{"formula": "Sr2B2O5", "sg": "P21/c", "case": "(001) facet, O termination above O and B", "xc": "r2SCAN meta-GGA", "surface energy [J/m2]": 0.51}